DFT results

We ran HSE06 hybrid DFT on the (1 0 0) surface of CoPdSi (P4/nmm, No. 129) (film thickness 7.0 Å) and found that its work function φ is 4.78 eV.

When a neutral Se vacancy (site 6 of 6) in KP2BiSe6 (P21) (40-atom cell, from the pure elements) is calculated with DFT (PBEsol), the defect formation enthalpy ΔH$_f$ is 0.99 eV.

We ran PET-MAD-S 1.6 (machine-learned potential) on LaYZn2In2 (#164) (remark: without LO-TO splitting) and found that its highest phonon wavenumber at q = 0 (without LO–TO splitting) is 186 cm^-1.

When VWC$_2$ (Imm2, No. 44) is calculated with DFT (PBEsol), the electronic density of states near the Fermi level (within about 0.4 eV) is 0.661 states/eV per atom and the ΔE$_{mix}$ vs. P-6m2 VC and P-6m2 WC is 5.795 meV per atom.

We ran r2SCAN meta-GGA on Fe2CoPt (I-4m2) and found that its electronic density of states near the Fermi level (within about 0.2 eV) is 0.800 states/eV per atom, its avg. Fermi velocity v$_F$ is 3.214 10⁵ m/s, its spin polarization near the Fermi level is -66.53 %, its C$_{11}$ is 101.3 GPa, its C$_{12}$ is 364.3 GPa and its C$_{13}$ is 146.8 GPa.

We ran r2SCAN meta-GGA on V$_2$W (I4/mmm, No. 139) and found that its electronic density of states near the Fermi level (within about 0.4 eV) is 1.177 states/eV per atom.

When the (001) surface of Rb2CdO2 (Pbcn) (6.3 Å film) is calculated with r2SCAN meta-GGA, the theoretical lowest direct bandgap is 1.302 eV.

When the (0 1 0) surface of CoPdAu$_2$Sn$_4$ (C2/m, No. 12) (film thickness 10.3 Å) is calculated with BLYP, the electronic density of states near the Fermi level (within about 0.2 eV) is 0.652 states/eV per atom.

We ran DFT (PBEsol) on a neutral Ta-site vacancy in ZrTaC$_2$ (C2/m, No. 12) (32-atom host supercell, chemical potentials taken from the elemental phases) and found that its defect formation enthalpy ΔH$_f$ is 6.61 eV.

When the (11-20) surface of VMo$_2$C$_2$ (R-3m, No. 166) (film thickness 10.3 Å) is calculated with DFT-LDA, the electronic density of states near the Fermi level (within about 0.2 eV) is 0.713 states/eV per atom.

We ran HSE06 hybrid DFT on the (1 1 0) surface of Al$_2$PSb (I-42d, No. 122) (film thickness 6.2 Å) and found that its average distance from each atom to its closest neighbor is 2.413 Å, its slab thickness between the outermost nuclei is 4.841 Å and its shortest interatomic distance d$_{min}$ is 2.310 Å.

We ran r2SCAN+rVV10 on an Al atom occupying a Zn lattice site in LaZnC (C2/m, No. 12) (sublattice concentration 1/8) and found that its substitutional energy is -0.20 eV.

We ran DFT (PBEsol) on a Cu atom occupying a Ni lattice site in InNiSn (F-43m, No. 216) (sublattice concentration 1/8) and found that its electronic density of states near the Fermi level (within about 0.4 eV) is 0.375 states/eV per atom.

When the (11-20) surface of Ru$_3$CuAl$_2$ (P-3m1, No. 164) (film thickness 6.3 Å) is calculated with HSE06 hybrid DFT (remark: doubtful: it includes the strain energy of another functional's geometry), the specific surface energy is 2.34 J/m2.

We ran r2SCAN meta-GGA on a La atom occupying an Y lattice site (next to 3 As and 3 Te) in Y$_3$AsTe$_2$ (P-3m1, No. 164) (sublattice concentration 1/12) and found that its substitutional energy is -0.25 eV.

We ran r2SCAN meta-GGA on Mn$_4$GaGe (Cmcm, No. 63) (remark: doubtful: the average over energy may be far from the value at the Fermi level itself, and can even change the other way) and found that its electronic density of states near the Fermi level (within about 0.4 eV) is 0.673 states/eV per atom.

When the (11-20) surface of RuRh$_2$ (P-3m1, No. 164) (film thickness 6.7 Å) is calculated with DFT (PBEsol), the work function φ is 4.54 eV.

We ran DFT-LDA on the (100) surface of Mg2HfO4 (C2/m) (15.8 Å film) and found that its valence band maximum below the vacuum level is 6.45 eV.

We ran DFT-LDA on a Sn atom occupying an In lattice site in Mg$_6$In$_2$N (P4/mmm, No. 123) (sublattice concentration 1/8) and found that its electronic density of states near the Fermi level (within about 0.4 eV) is 0.331 states/eV per atom.

When the (0 1 0) surface of Ti$_3$Ru (Cmcm, No. 63) (film thickness 17.7 Å) is calculated with r2SCAN+rVV10+SOC, the electronic density of states near the Fermi level (within about 0.2 eV) is 0.913 states/eV per atom.

We ran DFT (PBEsol) on YTi$_2$S$_4$I (P4/mmm, No. 123) and found that its bulk modulus K is 64 GPa.

We ran r2SCAN meta-GGA on a F atom occupying an O lattice site (5-fold site) in RbLiCrO$_4$ (P31c, No. 159) (sublattice concentration 1/24) and found that its net spin magnetization integrated over the cell is 1 μ_B and its largest local spin magnetic moment μ$_{spin}$ is 0.831 μ_B.

We ran r2SCAN meta-GGA on an As atom occupying a Te lattice site (site 6 of 6) in Cd$_2$ZnTe$_3$ (P1, No. 1) (sublattice concentration 1/12) and found that its lattice constant a is 4.475 Å, its b is 7.843 Å, its unit-cell edge length c is 11.90 Å, its ⟨d⟩ from the doped site to its 4 NNs is 2.552 Å and its relative variation of the volume per atom is -2.167 %.

We ran r2SCAN meta-GGA on FeNi$_4$ (I4/m, No. 87) and found that its electronic density of states near the Fermi level (within about 0.4 eV) is 0.949 states/eV per atom, its spin polarization near the Fermi level is -67.63 %, its G$_{VRH}$ is 95.77 GPa, its modulus of elasticity (Hill average) is 249.4 GPa, its largest local spin magnetic moment μ$_{spin}$ is 3.115 μ_B and its ν$_{VRH}$ is 0.302.